DFT (PBE) gives the LiAgF2 (110) surface in I-42d, tetragonal (3.7 Å thin film) a computed lowest direct band-gap energy E_dir of 2.917 eV.